Mg3Pt3Ge4 [Im-3m], (111)-oriented surface by r2SCAN => surface energy per unit area 0.97 J m⁻²
Te4I [R-3m], (10-11)-oriented surface by r²SCAN+rVV10 (remark: perhaps lowered by a distortion) => surface energy per unit area 0.23 J m⁻²
LiInSn2 [P4/mmm], (101) surface by r2SCAN => surface energy per unit area 0.41 J m⁻²
LiNbO3-type ZnTiO3 [R3c], (01-15) surface by r2SCAN => surface energy per unit area 1.22 J m⁻²
Pd5Au2O8 [P2_1/c], (100)-oriented surface by r2SCAN (remark: may be polar) => surface energy per unit area 1.27 J m⁻²
(BF3)(PF3) [P1], (10-1)-oriented surface by r²SCAN+rVV10 => surface energy per unit area 0.11 J m⁻²
Tc3GaAl2Si3 [Pmmn], (001)-oriented surface by r2SCAN => surface energy per unit area 1.85 J m⁻²
TlSn2Br5 [P2_1/c], (102)-oriented surface by r²SCAN+rVV10 => surface energy per unit area 0.23 J m⁻²